Simulation summary

Hg2Mg2S3Se [P3m1]
functional: r2SCAN
theoretical direct band gap: 0.513 eV

beta-InSe [P63/mmc], -0.8% biaxial strain in the (0001) plane
functional: MACE-MPA-0+D3(BJ) (machine-learned potential)
frequency of the lowest Γ-point optical mode (negative values denote imaginary frequencies): 15.97 cm-1

Hf2TaTiO8 [Pm]
functional: MACE-MPA-0 (machine-learned potential)
modulus of rigidity (Hill average): 55.01 GPa
Young's modulus (Voigt–Reuss–Hill average): 147.2 GPa
Hill-averaged Poisson ratio: 0.338
speed of sound (longitudinal, polycrystalline): 5.013 km s⁻¹
transverse sound velocity v_t of the polycrystalline aggregate: 2.479 km s⁻¹
Debye temperature derived from elastic moduli: 372.1 K

CoPd [P3m1], +1.5% strain applied along the [1-100] axis
functional: EAM (force field)
cell volume per atom: 13.2 Å³/atom